Simulation summary

[a search for surface states (r2SCAN)] AgAl3As2Se2 (P-4m2): theoretical extent of unoccupied surface states into the band gap = 0.00 eV, theoretical energy by which filled surface states extend into the bandgap = 0.00 eV, theoretical total extent of surface states into the band gap = 0.00 eV
[a search for surface states (r2SCAN)] spinel MgGa2O4 (Fd-3m) (remark: may differ on a face or cut of like energy): theoretical extent of unoccupied surface states into the band gap = 0.29 eV, theoretical energy by which filled surface states extend into the bandgap = 0.35 eV, theoretical total extent of surface states into the band gap = 0.64 eV